Simulation summary

crystal, symmetry, case, theory, "nearest-neighbour Ir–N distance, charge state +2 [Å]", off-center displacement of Ir (charge state +2) [Å], "nearest-neighbour Ir–N distance, charge state +1 [Å]", off-center displacement of Ir (charge state +1) [Å], "nearest-neighbour Ir–N distance, charge state 0 [Å]", off-center displacement of Ir (charge state 0) [Å]
alpha-Si3N4, P31c, "Ir on Si's site, on the 6c site with 4 N neighbours at a mean 1.74 Å", DD-RSH-CAM, 1.82, 0.32, 1.82, 0.34, 1.85, 0.35